First-principles data

CaGe₃O₄ (space group P-62c, #190)
functional: r2SCAN meta-GGA
net spin moment: 0.0 Bohr magnetons per atom

Zr₂PtSi₂ (space group C2/m, #12)
functional: r2SCAN meta-GGA
net spin moment: 0.0 Bohr magnetons per atom